Computed values

Formula  Symmetry  Case  Functional  Surface energy σ [J/m^2]
(100)-oriented Cs2NbSeCl5 surface  I4mm, no. 107  10.9 Å thick film  PET-OMAD-S+D3(BJ) (machine-learned potential)  0.27